Calculated properties

According to G₀W₀@r2SCAN (with r2SCAN's spin-orbit coupling added), Ba3In2O6 (I4/mmm) has a minimum vertical band gap from one-shot GW with spin-orbit coupling of 3.08 eV and a theoretical ΔEg (direct minus fundamental, SOC-corrected G0W0) of 0.55 eV.